First-principles data

At the PET-OMat-S (machine-learned potential) level, B1 TaC (-1.5% equibiaxial strain in (110)) (remark: without LO-TO splitting) shows a maximum zone-center phonon frequency (no LO-TO splitting) of 564 cm^-1.
At the r2SCAN level, SnPd2Zr (space group Fm-3m) (remark: without LO-TO splitting) shows a maximum zone-center phonon frequency (no LO-TO splitting) of 162 cm^-1.